Simulation summary

slab model of the monoclinic ZrO2 (001) surface (P21/c, free-standing, 6 cation layers), dopants in the second cation layer: 1 Si for Zr in a bare 2×1 cell of 54 Å²; r2SCAN+rVV10 (remark: not checked against measurements); average change in bond vectors upon doping, cation layer 1 counted from the surface near the dopants 0.53 angstrom; average change in bond vectors upon doping, cation layer 2 counted from the surface near the dopants 0.55 angstrom; average change in bond vectors upon doping, cation layer 3 counted from the surface near the dopants 0.16 angstrom; average change in bond vectors upon doping, cation layer 4 counted from the surface near the dopants 0.06 angstrom; average change in bond vectors upon doping, cation layer 5 counted from the surface near the dopants 0.03 angstrom; average change in bond vectors upon doping, cation layer 6 counted from the surface near the dopants 0.02 angstrom
slab model of the monoclinic HfO2 (-111) surface (P21/c, free-standing, 6 cation layers), with 2 H2O taken up on each face, doped with 1 Ti for Hf per 44 Å² cell, dopants in the second cation layer; r2SCAN+rVV10 (remark: not checked against measurements); average change in bond vectors upon doping, cation layer 1 counted from the surface near the dopants 0.03 angstrom; average change in bond vectors upon doping, cation layer 2 counted from the surface near the dopants 0.07 angstrom; average change in bond vectors upon doping, cation layer 3 counted from the surface near the dopants 0.02 angstrom; average change in bond vectors upon doping, cation layer 4 counted from the surface near the dopants 0.01 angstrom; average change in bond vectors upon doping, cation layer 5 counted from the surface near the dopants 0.00 angstrom; average change in bond vectors upon doping, cation layer 6 counted from the surface near the dopants 0.00 angstrom